r2SCAN+rVV10 gives λ-NdBO3 (100) with a hexagonal NiSb (10-10) overlayer a closest atomic contact across the interface of 2.21 Å and an interface dipole potential of 1.16 eV.
DFT-HSE06 predicts that S in place of Ge or Si at the interface of Si0.5Ge0.5 on Si(110) (1.19×10¹⁴ per cm²) (remark: the alloy is an ordered stand-in) has a segregation energy relative to bulk silicon of -0.10 eV, an interface segregation energy with respect to a bulk-like site in Si0.5Ge0.5 of 0.04 eV and a relative solute energy in bulk Si0.5Ge0.5 (solute in bulk Si taken as zero) of -0.15 eV.
r2SCAN+rVV10 gives Fm-3m AcH2(110) on Fd-3m MgAl2O4(110) a closest atomic contact across the interface of 1.72 Å and an interface dipole potential of -0.79 eV.
a dielectric-dependent hybrid + SOC gives a BiInO3/KNb0.75Sb0.25O3 heterostructure, strained to BiInO3 (001) (remark: this method failed a lab check: barrier for electrons) a CBO (KNb0.75Sb0.25O3 − BiInO3) of -0.780 eV.
r2SCAN+rVV10 with HSE06 band edges predicts that Fm-3m TaC(100) on I-4 BPO4(100) (remark: this method failed a lab check: a barrier's change between two metals on one substrate) has an n-type Schottky barrier height of 1.21 eV and a p-type Schottky barrier height of 8.43 eV.
dielectric-dependent PBE0 gives amorphous Ti0.6Al0.4O1.8 on SiGe (remark: a learned potential made the glass; this method failed its lab check) a calculated insulator band gap of 5.346 eV.
a dielectric-dependent hybrid + SOC predicts that a Ba0.5Pb0.5Hf0.5Ti0.5O3/LaInO3 heterostructure, strained to LaInO3 (001) (remark: this method failed a lab check: barrier for electrons) has a CBO (LaInO3 − Ba0.5Pb0.5Hf0.5Ti0.5O3) of 0.904 eV.
r2SCAN with HSE06 band edges gives Ni3Si/AlN (10-10) (remark: this method failed its lab check) an n-type Schottky barrier height of 2.67 eV and a p-type Schottky barrier height of 2.94 eV.
DFT-r2SCAN gives LaSe/Si (111) a specific interface energy γi of 0.76 J/m^2.
r2SCAN+rVV10 predicts that chalcopyrite AgGaTe2 (110) with a cubic Mo3Ga (110) overlayer (remark: this method failed a lab check: work of separation) has an interface separation energy of 2.71 J/m^2.
r2SCAN+rVV10 predicts that a Cd (0001) coating on Mo2N (001) has a work of interfacial separation per unit area of 1.75 J/m^2, a work of adhesion (capped at twice the metal surface energy) of 0.92 J/m^2, a θc of 0 deg and an interface spacing of 2.44 Å.
r2SCAN+rVV10 predicts that ε-GaSe (0001) with a cubic Ir (100) overlayer (remark: this method failed a lab check: work of separation) has an interface separation energy of 1.18 J/m^2.